HfTaMo4 (space group Cmmm, #65) by PBEsol → phonon-limited resistivity at 300 K 5.4 μΩ cm
In6AlAs7 (space group R3m, #160), cell parameters taken from In6AlP7 by r2SCAN → mean distance to the nearest neighbour 2.515 Å, mean distance from the As site to its 4 nearest neighbours 2.532 Å
In3AlSbP3 (space group Pmm2, #25) by HSE12+SOC → volume 26.2 Å³/atom
Sr2Li2CoO2S2 (space group I4/mmm, #139), ε = +1.5% along [001], all other strain components zero by MACE-MPA-0 (machine-learned potential) (remark: doubtful: it relaxed to a cell whose proportions differ from the given one's by over 8%; without LO-TO splitting) → top optical phonon 481 cm-1